Computed values

When one Cl2 molecule in vitreous TiSi2O6 is calculated with r2SCAN on r2SCAN+rVV10 geometries (remark: not checked against measurements; a learned potential made the glass; for the intact gas, which may also react with the glass; in some cells counted from a lower form of the glass, or a lower path may be missing), the median E_a for permeation (highest transition state on the easiest route through the glass vs. the free gas, n = 5 cells) is 2.28 eV and the migration barrier from the lowest-energy site to the highest saddle point on the most favorable path through the glass, median across 5 simulation cells is 2.38 eV.

We ran PBEsol on the band of the N-H stretch of weakly hydrogen-bonded NH bonded to Hf and Si (one mode per cell) at the reacting site after the step N-H* + Hf(NMe2)4 → N-Hf(NMe2)3* + HNMe2 on (10-10)-oriented β-Si3N4 with 4.5 NH2 and 4.5 NH surface species per nm² (cell covering 1.3 square nanometres) (remark: not checked against measurements; the product may have lower forms; rough, from few k-points) and found that its integrated IR absorption intensity per cell, summed over both in-plane polarisations is 110 km/mol.

When the S–Ti complex (S_N–Ti_Al) in wurtzite AlN (lowest-energy configuration for each charge state) is calculated with HSE06 (remark: the pair may not be bound; not checked against measurements), the lowest of the three principal elastic dipole components, charge +2, Fermi level pinned to the VBM (positive = lattice dilation) is 16.0 eV, the elastic dipole tensor, middle principal component, q = +2, E_F at VBM, positive if the defect expands the lattice is 16.0 eV and the highest elastic dipole principal value for the defect with charge +2, Fermi level at the top of the valence band (expansion positive) is 24.4 eV.

When the metal with the most spin at an O vacancy (charge +1) in amorphous gallium-zinc oxide (1:2 Ga:Zn) is calculated with LAK on r2SCAN geometries (remark: not checked against measurements; a learned potential made the glass; the isotropic part lacks core polarization; such forms are almost never the stable ones; some sites may ionize in a larger cell), the mean isotropic ⁶⁹Ga hyperfine coupling constant over 21 sites where that is Ga is 1766 MHz, the isotropic ⁶⁹Ga hyperfine coupling, lowest of 21 sites where that is Ga is 788 MHz, the max. A_iso(⁶⁹Ga) of 21 sites where that is Ga is 3832 MHz, the site-to-site 1σ variation in the isotropic hyperfine coupling of ⁶⁹Ga over the 21 sites where that is Ga is 702 MHz and the isotropic ⁶⁹Ga hyperfine coupling (mean over the 16 sites where it's bonded to 3 O) is 1740 MHz.

When Pb on In's site in In3AlAs4 (space group P-43m) (an ordered alloy) is calculated with r2SCAN+rVV10 with HSE06 band edges + a hydrogenic model with r2SCAN's band mass (remark: spin-orbit coupling matters here, and is left out; this method missed its lab check), the charge-state transition level (+/0) referenced to the VBM is 1.03 eV and the charge-state transition level (+/0) under the CBM is 0.00 eV.

We ran transition-state theory on r2SCAN+rVV10 with PBEsol's prefactor on a single H adatom on Pd(111) (remark: this method missed its lab check on barriers; the slab's magnetism may be an artefact; only a scale, as the barrier is under 3 kT) and found that its adatom hop rate per path along the easy diffusion direction at 400 °C is 9.8e+11 s⁻¹.

We ran G0W0@ωB97X-D3(BJ)//ωB97X-D3(BJ) on gaseous ScCl2Br (name: bromodichloroscandium) (remark: not checked against measurements) and found that its ionization energy of occupied level 7, counted from the highest, degenerate levels grouped is 23.6 eV and its ionization energy of occupied level 8, counted from the highest, degenerate levels grouped is 24.5 eV.

When P replacing Se in ordered GeSe0.75S0.25 (space group P-1, No. 2) (atomically ordered alloy, substitution at the 2i Wyckoff site, 3 neighbouring Ge atoms, average site–Ge distance 2.56 Å) is calculated with HSE06, the P–Se nearest-neighbour bond length for charge +1 is 2.33 Å, the P displacement from the ideal lattice site, charge state +1 is 0.84 Å, the P–Ge nearest-neighbour bond length for charge -1 is 2.43 Å and the P displacement from the ideal lattice site, charge state -1 is 0.10 Å.

We ran PBEsol (partly with r2SCAN force constants) + T-matrix and Boltzmann transport on a substitutional Na atom in Ge-I (defect charge -3, off-center Na resembling an interstitial next to a vacancy, scattering by free carriers excluded, 1e20 defects per cm³, at 300 K within the RTA) (remark: the same calculation in r2SCAN missed its lab check on dopants that give free carriers; from a small supercell, whose images affect the defect strongly; the host's gap nearly or wholly closes in this functional; rough, as an atom is too loosely held to be harmonic; sensitive to a small gap between the defect's levels) and found that its upper cutoff frequency for 50% of the cumulative phonon thermal conductivity is 0.75 THz and its phonon MFP at 50% thermal conductivity accumulation is 870 nm.

We ran harmonic transition-state theory on RPBE//rev-vdW-DF2 on the reaction Al(iPr-amd)* → Al* + iPr-amd* on Al/Cu-terminated η2-CuAl(001) (axes b < c < a) (iPr-amd: N,N'-diisopropylacetamidinate) and found that its 200 °C forward rate constant, log10(k/s⁻¹) is 3.4, its 300 °C forward rate constant, log10(k/s⁻¹) is 5.0, its 400 °C forward rate constant, log10(k/s⁻¹) is 6.1 and its log10 of the reverse reaction rate per site in s⁻¹ at unit coverages and 300 °C is 1.5.

When BAs (F-43m) with 6.25% of the As atoms replaced by C (2.3×10²¹ cm⁻³) (periodically doped with neutral impurities, r2SCAN cell parameters from before doping, excluding SOC) is calculated with TASK on r2SCAN geometries (remark: not checked against measurements), the dopant scattering strength for holes 0.52 eV from the band edge at scattering vector 0.93 Å⁻¹, as rms matrix element times cell volume is 30 eV Å³.

We ran rev-vdW-DF2 on titanium replacing one molybdenum atom 4.6 Å beneath the silicon-terminated (10-11) face of hexagonal MoSi2 and found that its nearest-neighbor Ti–Mo distance is 3.14 Å.

When the P–Be complex (P_N–Be_i) in wurtzite GaN (charge +1, spin 1/2, about Cs symmetry, nucleus: Ga with 4 N at 1.94 to 2.09 Å and 1 Be at 2.40 Å, 2.4 Å from the atom with the most spin, mean of 2 alike) is calculated with HSE06 (remark: this charge is never the stable one), the e²qQ/h for ⁶⁹Ga is 30.4 MHz, the electric field gradient asymmetry parameter is 0.17, the site spin magnetisation (Voronoi-cell integration) is 0.052 electrons, the atomic s spin population ρ_s (PAW sphere) is 0.001 electrons, the atomic p spin population ρ_p (PAW sphere) is 0.013 electrons and the N_d↑ − N_d↓ in the atom's PAW sphere is 0.017 electrons.

When Si replacing La in A-type La2O3 (spin magnetic moments of 1 and 0 μB in charge states 0 and -1, respectively, metastable in charge state 0) is calculated with HSE06 (remark: one charge is never the lowest (negative U); the host also self-traps holes; such barriers missed their lab check, and real ones can be far lower), the nonradiative hole capture barrier in the Marcus approximation, charge state -1 before capture is 0.93 eV.

When Hf(HCl)(NH2)Cp2Cl adsorbed on Hf/N-terminated HfN(100) is calculated with rev-vdW-DF2 (remark: an adsorbate's ring lies on the surface, and has nearly left its metal; some starts fell apart, so it may be short-lived), the net atoms-in-molecules (AIM) charge of the adsorbate is -1.84 e, the adsorption-induced work function shift Δφ for a surface area of 1.54 nm² per adsorbate is 0.02 eV and the wavenumber of the stiffest harmonic adsorbate mode is 3400 cm^-1.

When the vapor-phase abstraction reaction of (ethylbenzene)(1,3-butadiene)ruthenium with O to Ru(cyclo[C(CH2CH2)CHCHCHCHCH])(CH2CHCHCH2) + OH (PhEt: ethylbenzene) is calculated with PW6B95-D3(BJ)//ωB97X-D3(BJ) (ωB97X-V for some structures) (remark: the same calculation in ωB97M-V missed its lab check on activation energies; the saddle lies below the separated products), the H(TS) − H(separated reactants) at 298 K on the triplet (S = 1) surface is -104.7 kJ/mol.